Computed values

| formula | symmetry | system | method | thermopower S with 1e+18 carriers/cm³ at room temperature [μV K⁻¹] | thermopower S with 1e+19 carriers/cm³ at room temperature [μV K⁻¹] | thermopower S with 1e+20 carriers/cm³ at room temperature [μV K⁻¹] | thermopower S with 1e+21 carriers/cm³ at room temperature [μV K⁻¹] |
|---|---|---|---|---|---|---|---|
| MgS2 | Pa-3 | holes | r²SCAN+SOC | 654 | 456 | 259 | 85 |